Calculated properties

r2SCAN on r2SCAN+rVV10 geometries predicts that a free-standing (10-10) film of 6 cation layers cut from wurtzite (P63mc) AlN (3×2 cell, bare, doped with 1 In for Al per 92 Å² cell, dopants in the second cation layer) (remark: not checked against measurements) has a solution energy (taking up wurtzite InN and giving off wurtzite AlN) of 0.519 eV per In and a dopant-induced shift in the vacuum-level step ΔE$_{vac}$ (dopant side minus far side) of -0.08 eV.

one-shot HSE06 on r2SCAN+rVV10 orbitals and geometries gives a free-standing (001) slab of polar orthorhombic (Pca21) Hf$_{0.5}$Zr$_{0.5}$O$_2$ with 6 cation layers (P ∥ c, Hf/Zr layer-ordered, 1×2 supercell, passivated by 2 OH⁻ on the +P face and 2 H⁺ on the −P face, 2 In_Hf + 1 V_O per 53 Å², dopants in the top cation layer of the −P face) (remark: not checked against measurements; includes a lasting rearrangement of the host) a solution energy per In, taking up bixbyite In$_2$O$_3$ and giving off monoclinic HfO$_2$ of -0.213 eV per In.